| Crystal | System | Method | Remark | Unit-cell length along the metal–oxygen chain direction [angstrom] | Halogen-bridged-axis lattice constant [angstrom] | Separation of the two outermost atomic planes [angstrom] | Metal dimerization, long minus short metal-metal distance across the halogen bridges [angstrom] | in-plane P_2D [pC/m] | Effective charge per metal atom averaged over the polar displacement [e] |
|---|---|---|---|---|---|---|---|---|---|
| NbOI$_{2}$-type monolayer NbOI$_{2}$ | at +2% strain along the halogen-bridged axis with the other axis held, relaxed from a polar start | DFT-PBEsol | not checked against measurements | 3.860 | 7.616 | 4.52 | 1.276 | 36 | 10.4 |